Simulation summary

compound  symmetry  method  volume [Å³/atom]
MgTaCu$_{2}$  Pmmm  MS-B86bl  14.9